Calculated properties

1. Ta₂NbC₃ in Immm: MACE-MPA-0 (machine-learned potential) bulk modulus 368 GPa